DFT results

Bi1 Cs2 I6 In1 (R3, no. 146) / B3LYP / theoretical band gap 1.27 eV
cubic SnTiO3 (Pm-3m), started as Pm-3m / DFT-PBEsol / formation energy per atom -2.32 eV/atom
BaPd2Sb2 (I4/mmm), +2.4% uniaxial strain along [100] / HSEsol / theoretical band gap 0.00 eV
Cd2 Ge1 Na2 Sn1 (P-6m2, no. 187), in the Na2Zn2GeSn lattice / DFT-r2SCAN / density of states N(E) averaged over approximately E_F ± 0.2 eV 0.320 states/eV per atom